First-principles data

We ran rVV10 on S6Se4Sn3Ti2 in C2/m, #12 and found that its cell volume per atom is 23.9 Å³/atom.
When YNi2Ge in P63/mmc is calculated with DFT-PBEsol, the cell volume per atom is 15.8 Å³/atom.
When HfZrCoSi2 in I-4m2 is calculated with DFT-HSE06, the cell volume per atom is 16.9 Å³/atom.
We ran PET-MAD-S 1.6 (machine-learned potential) on CaMg5Cu2 in Immm and found that its cell volume per atom is 21.7 Å³/atom.
When AgRuTi4 in P4/mmm, #123 is calculated with DFT-r2SCAN, the cell volume per atom is 16.2 Å³/atom.
We ran DFT-PBEsol on Ag5Se in P-62m, #189 and found that its cell volume per atom is 17.3 Å³/atom.
We ran r2SCAN+SOC on PbSe4Zn3 in Pm-3m, #221 and found that its cell volume per atom is 21.6 Å³/atom.
When Co2GeLaN in Cmcm, #63 is calculated with DFT-PBEsol, the cell volume per atom is 14.1 Å³/atom.
We ran DFT-HSE06 on Al2AsIn3Sb4 in C2, #5 and found that its cell volume per atom is 31.1 Å³/atom.
We ran DFT-PBEsol on K2PdCd2Cl8 in C2/m and found that its cell volume per atom is 24.8 Å³/atom.
We ran DFT-r2SCAN on CuMoPt2 in Cmmm, #65 and found that its cell volume per atom is 14.3 Å³/atom.
We ran DFT-PBEsol on Co5Cr in C2/m, #12 (remark: doubtful) and found that its cell volume per atom is 10.3 Å³/atom.
When HgSTe4Zn4 in F222, #22 is calculated with DFT-PBEsol, the cell volume per atom is 27.2 Å³/atom.
When IrCu6 in P-1 is calculated with r2SCAN+rVV10, the cell volume per atom is 11.8 Å³/atom.
When Co3Zn in R-3m, #166 is calculated with SevenNet-l3i5 (machine-learned potential), the cell volume per atom is 11.7 Å³/atom.
When S5Sc8SeSn2 in Immm, #71 is calculated with DFT-HSE06, the cell volume per atom is 19.8 Å³/atom.
When Ge4SSe6Sn4Te in Pm, #6 is calculated with SevenNet-l3i5 (machine-learned potential), the cell volume per atom is 26.5 Å³/atom.
We ran SevenNet-l3i5+D3(BJ) (machine-learned potential) on AsBa2BiHg in Cmc21, #36 and found that its cell volume per atom is 34.7 Å³/atom.
When AlCa2F8 in C2/m, #12 is calculated with DFT-PBEsol, the cell volume per atom is 12.6 Å³/atom.
We ran DFT-PBEsol on Ba4O3 in P-43m, #215 and found that its cell volume per atom is 30.6 Å³/atom.
We ran DFT-r2SCAN on ordered Mo2.5W0.5Al4 in Amm2, #38 and found that its cell volume per atom is 15.2 Å³/atom.
We ran DFT-r2SCAN on Cl8Hg2K2Pd in C2/m, #12 and found that its cell volume per atom is 27.0 Å³/atom.
When B2PN in Amm2 is calculated with r2SCAN+rVV10, the cell volume per atom is 12.4 Å³/atom.
When AsP5S2Sc8 in Immm, #71 is calculated with PET-OMAD-S (machine-learned potential), the cell volume per atom is 18.0 Å³/atom.
We ran vdW-DF3-opt2 on BiSSc2 in Pmmn, #59 and found that its cell volume per atom is 22.1 Å³/atom.
We ran OFR2 on H2Na6SeTe in Fm-3m, #225 and found that its cell volume per atom is 18.7 Å³/atom.
We ran r2SCAN+D3(BJ) on SnGeS2Se2 in Cm and found that its cell volume per atom is 22.9 Å³/atom.
When GeLi2RaSe3Te in Cm, #8 is calculated with DFT-r2SCAN, the cell volume per atom is 28.5 Å³/atom.
We ran DFT-PBEsol on Ga3La4Tl in Pmm2, #25 and found that its cell volume per atom is 27.9 Å³/atom.
When Mg4MnPd5 in P4/mmm, #123 is calculated with DFT-PBEsol (remark: not the ground state), the cell volume per atom is 15.3 Å³/atom.
We ran SevenNet-0 (machine-learned potential) on AgCa4Pd in P4/mcc, #124 and found that its cell volume per atom is 30.0 Å³/atom.
We ran MACE-MPA-0 (machine-learned potential) on Ag4Au3 in Immm, #71 and found that its cell volume per atom is 18.0 Å³/atom.